Simulation summary

zinc-blende GaAs (F-43m), Mo on Ga's site, charge -1 by r2SCAN meta-GGA (remark: such values missed their lab check; one k-point can split like atoms by about 0.3 eV) -> initial-state As 3d binding-energy shift from the perfect crystal (mean over 4 atoms 2.4 Å from the defect's centre) -0.54 eV